Simulation summary

Q: What does r2SCAN+U give for Ca7CuV8O16 [C2/m]?
A: The formation energy per atom is -2.56 eV per atom.

Task: estimate the r2SCAN+D4 result for the (0001) surface of 1T-RhTe2 [P-3m1].
Answer: specific surface energy 0.38 J m-2